formula; space group; system; functional; remark; result
dissociation of adsorbed Al(C2H5)3Cl into Al(C2H5)3* and Cl* on Al-terminated NiAl(100); -; -; rev-vdW-DF2; this method missed its lab check; activation barrier from the adsorbed reactant 0.63 eV
4H-SiC; P63mc; Cl on C's site next to N on C's site, 4H polytype, charge -1, spin 1/2, on the hexagonal site of C and the hexagonal site of C, about C1 symmetry, nucleus: C with 4 Si at 1.83 to 1.89 Å, 1.83 Å from the atom with the most spin; PBEsol on HSE06 geometries; rough, as it's sensitive to the k-mesh; "isotropic ¹³C hyperfine coupling a 30.0 MHz; axial ¹³C hyperfine coupling b (A∥ = a + 2b) 1.78 MHz"
amorphous indium gallium zinc oxide with an atomic ratio of In:Ga:Zn = 2:1:2; -; "O atom (bonded to 2 In and 2 Zn; 3.40 Å from the defect) at an O vacancy holding two H (charge +2; as one H on metal and a hydroxyl; the missing O was bonded to 3 In and 1 Zn; nearest metals Zn at 1.9 Å, In at 2.1 Å, In at 2.2 Å, Ga at 3.7 Å and In at 3.8 Å)"; HSE06 on r2SCAN geometries; "such values missed their lab check; a learned potential made the glass"; quadrupole coupling C_Q of ¹⁷O 1.19 MHz
aminated monoclinic HfO2(001), with 3.8 bridging NH2 and 3.8 bridging OH per nm²; -; "O atom (in C5HF6O2; bonded to C; accepting an H bond from O) of reacted hexafluoroacetylacetone (enol) (split into C5HF6O2 (on Hf) and H (on O)), coverage 0.95 per nm²"; r2SCAN ΔSCF on r2SCAN+rVV10 geometries; "its lab check passed, but had no case like this; the surface is metastable, as it has a lower form; other products may be lower"; "core-level O 1s binding energy (from the vacuum level of the adsorbate-free surface, calibrated to one measured line) 536.32 eV; core-level O 1s binding-energy shift (relative to the substrate's own line) 1.61 eV; initial-state part of the O 1s shift (relative to the substrate's own line) 0.90 eV; final-state (screening) part of the O 1s shift (relative to the substrate's own line) 0.71 eV"
0.5 ML O(3-fold hollow)/Mo(110)-(2×1); -; "N atom (in C3H8N; bonded to 2 C, and to 2 Mo of the surface) of reacted Hf(NEtMe)4 (split into C9H24HfN3 (on Mo and O) and C3H8N (on Mo)), adsorbed at an areal density of 0.55/nm²"; PBEsol ΔSCF on r2SCAN+rVV10 geometries; "not checked against measurements; other products may be lower"; core-level N 1s binding-energy shift (relative to N bonded to 2 C and Hf in gaseous Hf(NEtMe)4, after adding the adsorbate-free surface's work function) 0.55 eV
an adlayer of C2H5 on Al/Cu-terminated θ-CuAl2(101); -; 1.41 nm² cell; rev-vdW-DF2; "not checked against measurements; the surface itself rearranges; at best metastable in rev-vdW-DF2; may be far too high, as forms that rebuild the surface were set aside"; "mean formation energy per adsorbate (9.2 per nm², against CH4(g) and H2(g)) 1.75 eV; mean formation energy per adsorbate (9.9 per nm², against CH4(g) and H2(g)) 1.93 eV"
I* on Al-terminated Al3Ta(110) pre-covered with 17.2 Al nm⁻²; -; in-plane cell area 1.4 nm²; r2SCAN+rVV10//rev-vdW-DF2; the same calculation in rev-vdW-DF2 missed its lab check on clean surfaces; "adsorption energy (negative if bound) -2.80 eV; change in adsorption energy from the clean surface (positive if weaker) 0.11 eV"
In2O3 (Ia-3) doped on In sites at an atomic ratio Bi/(Bi + In) = 6.25% (1.9×10²¹ cm⁻³); -; neutral dopant in a periodic supercell, site coordinated by 6 O, undoped r2SCAN lattice parameters, site symmetry -3, without SOC; TASK on r2SCAN geometries; "not checked against measurements; another form is close in energy, and other methods may prefer it"; "calculated mean energy of the impurity band in the gap (above the valence band edge) 1.07 eV; calculated bottom of the impurity band in the gap (above the valence band edge) 0.76 eV; calculated top of the impurity band in the gap (above the valence band edge) 1.14 eV; filling of the impurity band in the gap 100 %; share on Bi of the impurity band in the gap 25 %; share on Bi's neighbors of the impurity band in the gap 62 %"
cyclo[CCHCHCHCH] adsorbed on Si-terminated NiSi2(111) precovered with 7.8 O per nm²; -; in-plane cell area 1.15 nm²; rev-vdW-DF2; "the surface itself rearranges; the layer rearranges into a lower form than its reference; an adsorbed state may be short-lived; the layer has a lower arrangement that the search missed; the search may have missed a lower arrangement of the layer; may include a further rebuilding of the surface"; "net Bader charge on the adsorbate -1.55 e; work function change on adsorption -0.40 eV; highest harmonic wavenumber of the adsorbate 3123 cm-1"
aluminum nitride; -; complex of a Zr atom occupying an Al lattice site and a N vacancy, charge +1, spin 1/2, about Cs symmetry, nucleus: Al with 3 N at 1.86 to 1.90 Å, 3.04 Å from the atom with the most spin, mean of 2 alike; DD-PBE0 on HSE06 geometries; the isotropic part lacks core polarization; "isotropic ²⁷Al hyperfine coupling a 11.6 MHz; axial ²⁷Al hyperfine coupling b (A∥ = a + 2b) 3.85 MHz"
a-Ga2O3; -; "O atom (bonded to 3 Ga; 3.19 Å from the defect) at an O vacancy (charge 0; the missing O was bonded to 3 Ga; nearest metals Ga at 2.1 Å, Ga at 2.1 Å, Ga at 2.3 Å, Ga at 3.0 Å and Ga at 3.2 Å)"; LAK on r2SCAN geometries; "such values missed their lab check; a learned potential made the glass"; quadrupole coupling C_Q of ¹⁷O 5.15 MHz
amorphous indium gallium zinc oxide with an atomic ratio of In:Ga:Zn = 5:1:6; -; metal atom (of those within 4 Å) whose 1s level changes most at an O vacancy (charge +2); r2SCAN ΔSCF; "not checked against measurements; a learned potential made the glass; some sites include a lasting rearrangement of the glass"; scatter (1σ) of the core-level Zn 2p binding-energy shift (over 14 sites where that is Zn) 0.36 eV
CuAu-I ordered InGaAs2; -; Pd atom occupying a Ga lattice site, In and Ga in alternate (001) planes (the real alloy is mostly random), charge -1, atom: As with 1 Ga at 2.42 Å, 1 Pd at 2.47 Å and 2 In at 2.62 Å, 2.5 Å from the defect; PBEsol ΔSCF on r2SCAN geometries; "such values missed their lab check; one k-point can split like atoms by about 0.3 eV"; core-level As 3d binding-energy shift (relative to the perfect crystal) -0.46 eV
gas-phase abstraction Rh(EtCp)(chd) + Br → Rh(cyclo[CH2CHCHCHCHCH])(EtCp) + HBr; -; chd: 1,3-cyclohexadiene; ωB97X-D3(BJ); -; "activation entropy at 298 K and 1 bar (from separated reactants, doublet path) -123.2 J/(mol K); zero-point contribution to the activation enthalpy (from separated reactants, doublet path) -19.6 kJ/mol"
cubic scandia; -; In at an interstitial site, in the energetically most favorable arrangement on its migration route; DFT-r2SCAN; "a rival form or path lies close; not checked against measurements"; "relaxation volume (charge +3, Fermi level at the valence band top) 15.1 Å³; relaxation volume (charge +3, Fermi level at the conduction band bottom) 19.1 Å³"
carbon; Fd-3m; Al–vacancy pair, M_tot = 1 μ_B at q = 0, M_tot = 2 μ_B at q = -1; HSE06 + one-dimensional multiphonon theory; "from an extrapolated curve; other routes probably dominate; such values missed their lab check badly, and real capture can be far faster"; "direct multiphonon capture cross-section at 300 K (hole capture at charge -1) 3.8e-24 cm²; direct multiphonon capture cross-section at 150 K (hole capture at charge -1) 2.9e-24 cm²; direct multiphonon capture cross-section at 450 K (hole capture at charge -1) 1.3e-23 cm²; direct multiphonon capture coefficient at 300 K (hole capture at charge -1) 5.7e-17 cm³/s; activation energy of the capture cross-section near 300 K (hole capture at charge -1) 0.05 eV"
pre-reaction complex of the gas-phase oxidative addition Rh(Me-amd)(CO)2 + HF → RhH(Me-amd)F(CO)2; -; "singlet; Me-amd: N,N'-dimethylacetamidinate"; PBE0-D3(BJ)//ωB97X-D3(BJ); not checked against measurements; enthalpy at 298 K relative to the separated reactants -41.2 kJ/mol
amorphous InGaZnO4 generated with a cooling rate of 270 K/ps; -; "Zn atom (bonded to 4 O; to 5 O without the defect; 1.73 Å from the defect) at an O vacancy with one H 4.0 Å away (charge -1; as H on metal; the missing O was bonded to 2 In and 1 Ga; the metals nearest to the vacant site are Zn at 1.7 Å, In at 2.0 Å, In at 2.5 Å, Zn at 3.0 Å and Ga at 3.5 Å)"; LAK on r2SCAN geometries; "such values missed their lab check; a learned potential made the glass; it may ionize in a larger cell; metals trap two of the electrons, and in HSE06 such forms are almost never as stable as charge +1"; quadrupole coupling C_Q of ⁶⁷Zn -20.7 MHz
GaN(10-10) slab whose top Ga atoms each carry one NH2 and whose top N atoms each carry one H; -; "reaction N-GaMe2* + NH3 + NH3 → N-GaMe(NH2)* + CH4 + NH3 (co-reactant's ligand exchange; following N-H* + GaMe3 → N-GaMe2* + CH4; the grafted Ga is bonded to one N and one NH2 of the surface), in-plane supercell area of 0.99 nm²"; r2SCAN+rVV10; -; "highest occupied level of the slab (before the step, relative to vacuum) -5.18 eV; lowest unoccupied level of the slab (before the step, relative to vacuum) -2.62 eV; change in the cell's outward dipole (at the transition state, from the surface before the step) 0.46 e Å"
Si–O bond cleavage in SiF3-OHf(OH)3 (hafnium silicate cluster model) by HF with H3O⁺ in aqueous solution; -; with 3 extra waters treated explicitly, 1 mol L⁻¹ preassembled etchant, via an associative path other than the lowest path identified; ωB97M-V/SMD//B3LYP-D4; "this method missed its lab check; the metal has fewer neighbors than in many solids, so may react far more easily than its film; the metal may hold too few waters; forms with a further bridge, which can be much lower, were left out"; Gibbs energy barrier at 25 °C (largest rise from the reactants or any minimum reached first) 38.0 kJ/mol
α-cristobalite SiO2(101) with 4.9 F per nm²; -; "etch step (*O)2SiF2 + CF3(g) → (*O)SiF2• + *OCF3 (CF3• breaking the Si-O back bond, from the O side; once the site has reacted with 1 HF), 1.63 nm² cell"; rev-vdW-DF2//r2SCAN+rVV10; "r2SCAN+rVV10 missed its lab check on barriers; a lower path may exist; other bonds change too; semilocal DFT tends to lower or remove radicals' barriers"; "activation barrier (from the adsorbed state) 2.46 eV; transition-state energy (relative to the separated reactants) 2.30 eV; reverse barrier 2.32 eV; overall barrier (largest rise from any state to a later one) 2.46 eV"
Sb substituting for Si at the coincidence NiSi2–TiN interface (Si-terminated NiSi2(111), Ti-terminated TiN(111)); -; area per solute 0.88 nm², supercell with 7:12 surface cells, rotation angle 10.9°, in-plane strains in TiN of -2.8% and -2.8%; DFT-r2SCAN; "this method missed its lab check; an idealized interface, with no sites tried inside the TiN; the conductor would break within itself first"; "Rice-Wang change in the work of separation per solute atom (negative if embrittling) (solute on the TiN fracture surface) -2.36 eV; change in the work of separation per area (solute on the TiN fracture surface) -0.43 J/m²"
As on Si's site near the interface of pseudomorphic Si0.75Ge0.25 on Si(001); -; 2.1 Å into the Si0.75Ge0.25 from interface 1, at a site bonded to 4 Si, Fermi level at the VBM of Si0.75Ge0.25, against grey As and Si; DFT-HSE06; "one site in one model; not checked against measurements"; formation energy (charge +1) -0.23 eV
Ge–O bond-breaking reaction in aqueous OH⁻ etching of SiGe oxide, modeled by the Ge(OH)3-OSiH3 cluster; -; no added explicit water, 1 mol L⁻¹ etchant, associative reaction path; r2SCAN-D4/SMD//B3LYP-D4; "this method missed its lab check; with so few waters the separated reactants lie too high, so the etchant seems too reactive"; "Gibbs energy of the reactant complex relative to the separated reactants (25 °C) -62.4 kJ/mol; Gibbs energy of the first transition state relative to the separated reactants (Ge-O forms and H transfer, 25 °C) -19.9 kJ/mol; Gibbs energy of the intermediate relative to the separated reactants (adduct, 25 °C) -85.5 kJ/mol; Gibbs energy of the second transition state relative to the separated reactants (Ge-O breaks, 25 °C) -49.7 kJ/mol; Gibbs energy of the product complex relative to the separated reactants (25 °C) -64.4 kJ/mol"
adsorbate-free Ni(111); -; "N atom (in C2H6N; bonded to 2 C, and to 2 Ni of the surface) of the adsorbed product of the step Ti(NMe2)4 → Ti(NMe2)3* + NMe2*, adsorbed at an areal density of 1.20/nm²"; PBEsol ΔSCF on r2SCAN+rVV10 geometries; "its lab check passed, but had no case like this; the product may have lower forms"; core-level N 1s binding energy (from the Fermi level, calibrated to one measured line) 398.33 eV
amorphous In-Ga oxide (In:Ga = 2:1); -; "10 O atoms (those within 4 Å of the defect) at interstitial H (charge -1; as H on metal; nearest metals In at 1.8 Å, In at 2.3 Å, Ga at 2.5 Å, In at 3.2 Å and Ga at 3.5 Å)"; DFT-r2SCAN; "not checked against measurements; a learned potential made the glass; usually not the lowest form at this charge; without the cell's charged background, about 0.2 eV higher per unit of positive charge"; mean initial-state O 1s binding-energy shift (relative to the same atoms without the defect) -0.14 eV
Rh; Fm-3m; in compression along [110], other stresses relaxed; DFT-r2SCAN; -; distance between the Rh-Rh neighbours that the load stretches most (at 10% compressive strain) 2.696 Å
amorphous indium zinc oxide with an atomic In:Zn ratio of 5:1; -; "O atom (of a hydroxyl; neighbours In at 2.24 Å (which has 6 O), In at 2.42 Å (5 O), In at 2.51 Å (5 O); H at 0.971 Å; 0.97 Å from the defect) at an O vacancy holding two H (charge +2; as one H on metal and a hydroxyl; the missing O was bonded to 3 In; nearest metals In at 2.0 Å, In at 2.3 Å, In at 2.7 Å, Zn at 2.8 Å and In at 3.5 Å)"; DFT-r2SCAN; "such values missed their lab check; a learned potential made the glass"; "quadrupole coupling C_Q of ¹⁷O -6.14 MHz; field-gradient asymmetry η 0.57"
Se-doped monoclinic HfO2 (P21/c) with Se on 3.12% of anion sites; -; unstrained Hf32O62Se2 supercell; DFT-PBEsol; not checked against measurements; energy relative to the polar Pca21 phase -67.6 meV per formula unit
cubic yttria; Ia-3; Sn atom occupying an Y lattice site, 6-fold O-coordinated Y site, mean distance 2.28 Å, total magnetic moment 1 μB for q = -2 and 0 μB for q = -3; DFT-r2SCAN; "one charge is never the lowest (negative U); the host also self-traps holes; such energies were too low in their lab check"; vertical emission energy if radiative (hole capture at charge -3) 3.72 eV
WO2(OH)–OWO2OH + H3O⁺(aq) (W–O acid hydrolysis, WO3 cluster model); -; hydrolysis reaction, 4 additional explicit waters, etchant concentration 1 mol/L; ωB97M-V/SMD//B3LYP-D4; "this method missed its lab check; includes the metal's uptake of water; the metal may hold too few waters; forms with a further bridge, which can be much lower, were left out"; "Gibbs energy of the reactant complex relative to the separated reactants (25 °C) -34.3 kJ/mol; Gibbs energy of the product complex relative to the separated reactants (25 °C) -9.6 kJ/mol"
hydroxylated α-Al2O3(0001) slab carrying 15.3 bridging OH groups per square nanometer of surface; -; "C atom (bonded to H, 2 C and Mg; one of 2 alike) of intact adsorbed Mg(EtCp)2, adsorbed at an areal density of 0.73/nm²"; PBEsol ΔSCF on r2SCAN+rVV10 geometries; "not checked against measurements; partly dissociated, with a bond stretched by over 18%"; core-level C 1s binding-energy shift (relative to C bonded to H, 2 C and Mg in gaseous Mg(EtCp)2, C-C 1.42 Å, C-Mg 2.32 Å) -3.09 eV